{"formula": "quartz (SiO2)", "sg": "P3221", "case": "B-S pair (B_Si–S_O), charge -1, C1 symmetry, atom: the defect's B, with 3 O and 1 S as neighbours", "xc": "r2SCAN", "highest single-atom vibrational wavenumber with all other atoms frozen [cm-1]": 895, "Einstein wavenumber along the intermediate principal axis (all other atoms fixed) [cm-1]": 878, "Einstein wavenumber along the softest principal axis (all other atoms fixed) [cm-1]": 630}
{"formula": "diamond cubic Si", "sg": "Fd-3m", "case": "interstitial Cl, charge +1, C2 symmetry, atom: the defect's Cl, with 2 Si as neighbours", "xc": "PBEsol at r2SCAN's lattice", "remark": "further local modes may be missing", "largest wavenumber from the one-atom partial Hessian (rest of the 64-site supercell frozen, one k-point) [cm-1]": 378}
{"formula": "beta-Si3N4", "sg": "P63/m", "case": "Si on N's site, charge -1, C1 but nearly Cs symmetry, atom: the defect's Si, with 3 Si as neighbours", "xc": "RPBE at r2SCAN's lattice", "highest single-atom vibrational wavenumber with all other atoms frozen [cm-1]": 521}
{"formula": "4H-SiC", "case": "Al substitutional on C (Al_C), 4H polytype, charge +4, Cs symmetry, atom: the defect's Al, with 3 C and 5 Si as neighbours", "xc": "r2SCAN", "highest single-atom vibrational wavenumber with all other atoms frozen [cm-1]": 463, "Einstein wavenumber along the intermediate principal axis (all other atoms fixed) [cm-1]": 425, "Einstein wavenumber along the softest principal axis (all other atoms fixed) [cm-1]": 262, "largest wavenumber from the one-atom partial Hessian (rest of the 96-site supercell frozen, one k-point) [cm-1]": 465}
{"formula": "monoclinic HfO2", "case": "C-Cu pair (C_O–Cu_i), charge 0, at a 4-fold site of O, C1 symmetry, atom: the defect's C, with 1 Cu, 4 Hf and 4 O as neighbours", "xc": "PBEsol at r2SCAN's lattice", "highest single-atom vibrational wavenumber with all other atoms frozen [cm-1]": 767}